DFT results

| Compound | Symmetry | Functional | Result |
|---|---|---|---|
| La4AuSeS2 | P2/m | r²SCAN+rVV10 | interband ε2 at 3 eV 3.6; interband ε2 at 5 eV 6.1 |
| Zr2Zn15Al2 | R-3m | r²SCAN | interband ε2 at 0.5 eV 51; interband ε2 at 0.75 eV 44; interband ε2 at 1 eV 34; interband ε2 at 1.25 eV 30; interband ε2 at 1.5 eV 33; interband ε2 at 2 eV 30 |
| Hf2CoAl8 | P4/mmm | r²SCAN | interband ε2 at 3 eV 18; interband ε2 at 5 eV 12 |
| ZnGa5Al4 | I4 | r²SCAN | interband ε2 at 3 eV 9.0; interband ε2 at 5 eV 2.1 |